Simulation summary

HfZrCN in P4mm, neutral N vacancy (next to 2 Hf and 4 Zr), 48-atom cell by DFT-r2SCAN => average outward displacement of the defect's nearest neighbors 0.072 Å, max. displacement of host atoms 0.077 Å
TiRuAl5 in P4/mmm, Hf substituting for Ti, 1 in 4 by MACE-MPA-0 (machine-learned potential) => substitution energy E$_{sub}$ -0.02 eV
A15 Nb$_3$Ga by DFT-PBEsol => density of states within about 0.4 eV of the Fermi energy 1.243 states/eV per atom
SrPtAl$_2$Si(1 0 0) surface in I4mm, #107, 10.5 Å film by DFT-r2SCAN (remark: doubtful) => density of states within about 0.2 eV of the Fermi energy 0.354 states/eV per atom